First-principles data

formula; space group; case; method; remark; result
TaNbMoP3; Cm; neutral Ta-on-Mo antisite, 36-atom cell, from the pure elements; r²SCAN; -; energy of formation -0.79 eV
Mg2AuGa2; C2/m; Al substituting for Mg (9-fold site), 1 in 12; PBEsol; -; mean density of states in a window of roughly ±0.4 eV centred on EF 0.300 states/eV per atom
monoclinic ordered Mg0.5Zn0.375Cd0.125Te; C2; -; PBEsol; -; atomic volume 31.4 Å³/atom
hexagonal titanium iron phosphide TiFeP; P-62m; (10-10) face, film thickness 5.1 Å; PBEsol+DMFT; -; theoretical E_gap 0.00 eV
orthorhombic magnesium nickel arsenide MgNi2As; Cmcm; (010) face, film thickness 4.8 Å; r²SCAN; -; theoretical E_gap 0.00 eV
monoclinic cadmium mercury telluride Cd5HgTe6; C2; (100) face, film thickness 20.7 Å; WC; doubtful: it includes the strain energy of another functional's geometry; E_surf 0.32 J/m2
orthorhombic Nb-W-Mo compound NbW2Mo; Immm; -; PBEsol; -; "mean density of states in a window of roughly ±0.4 eV centred on EF 0.462 states/eV per atom; polycrystalline shear modulus in the Voigt-Reuss-Hill approximation 125.7 GPa; Young's modulus (Voigt–Reuss–Hill average) 327.5 GPa; Poisson's ratio (Hill) 0.303; speed of sound (longitudinal, polycrystalline) 5.547 km/s; polycrystalline transverse sound velocity 2.948 km/s"
orthorhombic magnesium zinc chromium nitride MgZn2CrN4; Pmn21; Ga_Zn defect, sublattice concentration 1/8; HSE06; -; "theoretical electronic gap between occupied and empty levels 1.270 eV; total spin magnetic moment of the cell 1 μ_B; maximum atom-resolved spin moment 0.890 μ_B"
cubic Hf-Au-Al compound HfAuAl; F-43m; Hf_i^0 defect, 48-atom supercell, referenced to the pure elements; PBEsol; doubtful; energy of formation 1.98 eV
1T'-TaTe2; C2/m; La_Ta defect (site 2 of 2), 11.1% La substitution; r²SCAN+D3(BJ); doubtful: the cells may differ in a second way, such as a distortion that only some of them made, so their differences needn't come from the stated change; mean density of states in a window of roughly ±0.4 eV centred on EF 0.436 states/eV per atom
monoclinic Sc4NS; C2/m; -; PBEsol; -; min. optical phonon freq. at Γ (imag. as negative) 161.5 cm-1
triclinic yttrium hafnium zirconium nitride YHf2Zr3N6; P-1; Zr_Hf^0 defect, supercell of 36 atoms; PBEsol; -; mean density of states in a window of roughly ±0.4 eV centred on EF 0.298 states/eV per atom
cubic Ti-V-Mo compound TiV2Mo; F-43m; -; HSEsol+SOC; -; theoretical E_gap 0.00 eV
orthorhombic PNO; I212121; V_P^0 defect, supercell of 48 atoms; GAM; -; "total spin magnetic moment of the cell 1 μ_B; maximum atom-resolved spin moment 0.298 μ_B"
rhombohedral lead cadmium tin sulfide Pb3CdSnS5; R3m; -; MACE-MPA-0 (machine-learned potential); -; bulk modulus K 54 GPa
HfTaAl4; F-43m; Zr substituting for Hf, 1 in 4; revTPSS; -; mean density of states in a window of roughly ±0.4 eV centred on EF 0.460 states/eV per atom